Compound	Symmetry	Method	Remark	Electron band mass [m_e]
Ba$_{3}$SrNb$_{2}$O$_{9}$	P$\bar{3}$m1	r2SCAN	doubtful	0.93